DFT (PBEsol) gives a (100) film of Ba2CdB2O6 (about 8 Å thick, with Sr for the outermost Ba) a computed smallest valence-to-conduction band gap at the same k-point of 2.621 eV.
r2SCAN meta-GGA predicts that As(Co)^× in LaCoAs2 in P4/nmm (32 atoms per supercell, pure elements as reference) has a formation energy E_f of 1.68 eV.
r2SCAN meta-GGA predicts that RhPd2Cu5 in I4/mmm has a DOS near E_F (about ±0.4 eV) of 0.865 states/eV per atom.
DFT (PBEsol) gives Ag(Ta) (6-fold site) in Ta3B2 in P4/mbm (1 out of 24) a ΔE_sub of 4.48 eV.
HSE06 hybrid DFT gives ZnInNO in Pmc21 a computed energy gap of 1.09 eV.
AM05 predicts that Al(Ni) (site 1 of 3) in Ni3Bi2Se2 in C2/m (1 out of 12) (remark: doubtful: it includes the strain energy of another functional's geometry) has a ΔE_sub of 0.57 eV.
HSE06 hybrid DFT predicts that a neutral Ba vacancy in Ba2Pd6AlB in C2/m (30-atom cell, from the pure elements) (remark: doubtful: it includes the strain energy of another functional's geometry) has a formation energy E_f of 3.02 eV.
BEEF-vdW gives the (101) surface of Co5CuGa4 in P4/mmm (11.1 Å film) a DOS near E_F (about ±0.2 eV) of 0.788 states/eV per atom, a spin polarization near the Fermi level of -37.18 % and a max. atomic spin moment m_s of 1.617 Bohr magnetons.
SevenNet-l3i5 (machine-learned potential) gives the (010) surface of ScBi3O6 in P21/c (12.3 Å film) a γ_surf of 0.40 J/m^2.
r2SCAN meta-GGA predicts that MgScCu2(10-10) surface in P63/mmc (thickness t = 7.6 Å) has a DOS near E_F (about ±0.2 eV) of 0.665 states/eV per atom.
vdW-DF-cx gives the (101) surface of VIr3In2 in P4/mmm (8.4 Å film) a DOS near E_F (about ±0.2 eV) of 0.771 states/eV per atom.
HSE06 hybrid DFT gives C(N) (site 4 of 4) in Ga3AlN4 in R3m (1 out of 16) (remark: doubtful: it includes the strain energy of another functional's geometry) a ΔE_sub of 4.82 eV.
HSE06 hybrid DFT gives NaTbSe2(11-20) surface in R-3m (thickness t = 8.2 Å) (remark: doubtful: this k-mesh is coarse for a metal) a valence band maximum below the vacuum level of 5.32 eV.
r2SCAN meta-GGA gives the (110) surface of CaLaCuGa in F-43m (10.2 Å film) an average distance from each atom to its closest neighbor of 2.956 Å, an extent of the slab's atomic coordinates along the surface normal of 8.162 Å and a smallest interatomic separation of 2.894 Å.
PBEsol+DMFT predicts that VBr2I in Cmcm has a largest lasting magnetic moment of any d shell in the paramagnetic regime of 2.034 Bohr magnetons and a maximum equal-time d-shell moment of 2.377 Bohr magnetons.
r2SCAN meta-GGA predicts that a neutral F vacancy (site 1 of 2) in BaInVF6 in P3m1 (27-atom cell) has an average outward displacement of the defect's nearest neighbors of 0.067 Å and a max. displacement of host atoms of 0.457 Å.
PET-OMat-S+D3(BJ) (machine-learned potential) predicts that Zn(Si) in rutile-type silica (1 out of 8) has a ΔE_sub of 8.06 eV.
r2SCAN+SOC gives Va(Au)^× in ZrAuCu4 in F-43m (cell size N_atoms = 24) a DOS near E_F (about ±0.4 eV) of 0.459 states/eV per atom.
r2SCAN meta-GGA gives U4ReOsAl6 in P-3m1 a magnetization M of 0.90 Bohr magnetons per atom.
HSE06 hybrid DFT predicts that MgZn2P2 in P-3m1 has a conduction-band effective mass of 0.22 m₀.
HSE12 predicts that a 2D slab of HfSnPtS6 has an electron affinity χ of 4.56 eV.
DFT (PBEsol) gives SrMoF6(110) surface in I4/m (thickness t = 13.0 Å) a work function φ of 4.71 eV.
r2SCAN meta-GGA predicts that the (110) surface of Y5AuCu4 in P4/mmm (9.8 Å film) has a γ_surf of 1.13 J/m^2.
HSE06 hybrid DFT predicts that Se(S) in AgHS in Ama2 (1 out of 8) (remark: doubtful: it relaxed to a cell whose proportions differ from the given one's by over 8%) has a computed widest DOS gap near the Fermi level E_F of 1.808 eV and a computed gap between the highest occupied and lowest unoccupied levels of 1.808 eV.
HISS predicts that Ag2GeS2Te in Imm2 has a computed smallest valence-to-conduction band gap at the same k-point of 1.391 eV and a hole eff. mass (directional harmonic avg.) of 0.319 m₀.
PET-OMat-S (machine-learned potential) gives YZrCu2Ga2 in P-6m2 a lowest zone-center optical phonon frequency (negative if imaginary) of 76.09 cm⁻¹.
vdW-DF2 gives As(Ge) (next to 2 Ge and 2 Si) in GeSi2 in Fmmm (1 out of 12) (remark: doubtful: it includes the strain energy of another functional's geometry) a ΔE_sub of 0.39 eV.
PET-OMAD-S (machine-learned potential) predicts that In(P)^× in In2Al2N3P in Pm (32 atoms per supercell, pure elements as reference) has a formation energy E_f of 1.17 eV.
r2SCAN meta-GGA predicts that the (100) surface of BaAg2Sn2 in I4/mmm (9.6 Å film) has a computed energy gap of 0.00 eV.
HSE12s predicts that 4Hb-tantalum diselenide has a DOS near E_F (about ±0.4 eV) of 0.469 states/eV per atom.
HSE06 hybrid DFT gives WMoCr(11-20) surface in P3m1 (thickness t = 8.6 Å) a computed energy gap of 0.00 eV.
HSE06 hybrid DFT gives Sr2Cu2ZnO2Se2(100) surface in I4/mmm (thickness t = 4.0 Å) an electron affinity χ of 2.58 eV.